When ZrAuZn₂ (Cmcm, No. 63) is calculated with the bands' velocities (r2SCAN, with PBEsol's spin-orbit correction), the r2SCAN plasma frequency is 4.42 eV.